Calculated properties

Compound	Symmetry	System	Theory	Remark	Result	lab value
CsTlBr4	P2_1/c, monoclinic	-	r2SCAN+rVV10	-	mean atomic volume 36.8 Å3/atom	-
Sm2MgGe2	Cmmm, orthorhombic	-	r2SCAN	4f moments left out	net magnetization 0.00 μ_B/atom	-
Zr3Al3N	Fd-3m	-	r2SCAN	-	mass per unit volume 5.31 g/cm³; energy relative to the most stable decomposition products 38 meV/atom; atomisation energy per atom 5.60 eV atom⁻¹; DOS(E_F) 0.47 per eV per atom	-
BeZrTe	Cmcm, orthorhombic	-	r2SCAN+rVV10	-	bulk elastic modulus 51 GPa	-
(0001) NiVTcO7 surface	R-3, rhombohedral	-	HSE06, as a correction to r2SCAN+U+rVV10	-	E_vac − E_VBM (HSE06) 9.57 eV; EA (HSE06, most stable surface) 6.20 eV	-
(001) ZrIn26 surface	I4/mmm, tetragonal	-	PBEsol	-	work function φ 3.99 eV	-
Th3HfO8	P2_1/c, monoclinic	-	r2SCAN	-	mass per unit volume 9.81 g/cm³; energy relative to the most stable decomposition products 39 meV/atom; atomisation energy per atom 7.96 eV atom⁻¹	-
(211) CsCl-type LuPd surface	Pm-3m, cubic	-	r2SCAN+rVV10	-	specific surface energy 1.59 J/m^2	-
Sr3Ga2O5Cl2	I4/mmm, tetragonal	-	HSE06	-	ΔH_f -2.46 eV atom⁻¹	-
body-centered tetragonal NbO2	I4_1/a, tetragonal	-	r2SCAN	-	modulus of rigidity 91 GPa; modulus of elasticity in tension 242 GPa	shear modulus = 97.7 GPa (tetragonal, 298 K, Hill average from single-crystal constants, ultrasonic pulse)
(331) Mg8Rh5 surface	Fd-3m, cubic	-	r2SCAN	-	specific surface energy 1.27 J/m^2	-
Sr4Fe4O11	Cmmm, orthorhombic	O self-interstitial	r2SCAN+U	may include the filling of a band	O–host binding energy for a single guest atom -0.16 eV	-
NaBiTe2	Fd-3m, cubic	-	HSE06	-	calculated bandgap 1.77 eV	-
(100) Li2In4GaAlSb4Te4 surface	P-42m, tetragonal	-	r2SCAN+rVV10	-	specific surface energy 0.66 J/m^2	-
In4Sb2Te3	Imm2, orthorhombic	-	r2SCAN+rVV10	-	ΔH_f -0.31 eV atom⁻¹	-
(010) Ti2Si3S surface	Cmcm, orthorhombic	-	r2SCAN	-	work function φ 5.20 eV	-
ZrO2	C2/m	-	r2SCAN	-	ΔH_f -3.65 eV atom⁻¹	ZrO2 (phase not stated): formation enthalpy = -1100 kJ/mol (293 K)
Hf6AgC4S4	P2/m, monoclinic	-	r2SCAN	-	calculated bandgap 0.00 eV	-
(010) CsReO4 surface	Pbcn, orthorhombic	-	r2SCAN+rVV10	-	VBM depth below vacuum 7.54 eV	-
BN	P6_3/mmc, hexagonal	-	r2SCAN	-	ΔH_f -1.38 eV atom⁻¹	formation enthalpy = -1.32 eV/atom (hexagonal (graphite-like))
Cd15ZnSe16S16	R3, rhombohedral	-	r2SCAN	-	mass per unit volume 5.36 g/cm³; energy relative to the most stable decomposition products 87 meV/atom; atomisation energy per atom 2.65 eV atom⁻¹	-
MgCu6Ga6	Immm	-	r2SCAN	-	calculated bandgap 0.00 eV	-
Fe5Co4Si	Cmmm, orthorhombic	-	r2SCAN	-	mass per unit volume 7.98 g/cm³; energy relative to the most stable decomposition products 16 meV/atom; atomisation energy per atom 4.95 eV atom⁻¹; DOS(E_F) 0.30 per eV per atom	-
ScV3O9	C2/c, monoclinic	-	r2SCAN	-	mass per unit volume 2.66 g/cm³; energy relative to the most stable decomposition products -3 meV/atom; atomisation energy per atom 6.14 eV atom⁻¹	-